DFT results

Formula  Symmetry  System  Theory  Remark  Result
SnSi5C6  P3m1  neutral Si vacancy (site 5 of 5), 36-atom cell  PBE  doubtful: the moment doesn't fit the electron count, so bands are partly filled on this k-mesh  M_tot per cell 1.285 Bohr magnetons; highest spin moment of any atom 0.174 Bohr magnetons
BiSbTe3  R3m, rhombohedral  two-dimensional (2D) nanosheet, 3 layers  LDA  -  theoretical bandgap 0.3 eV
ScInN2  P4/mmm, tetragonal  O dopant on a N site (O_N) (next to 2 In and 4 Sc), 1 in 16  PBE  doubtful  M_tot per cell 0.417 Bohr magnetons; highest spin moment of any atom 0.027 Bohr magnetons
HfNbCN  P3m1, trigonal  (11-20) facet, 9.3 Å film  PBEsol  -  electronic DOS in a window of about ±0.2 eV centered on the Fermi energy 0.536 states/eV per atom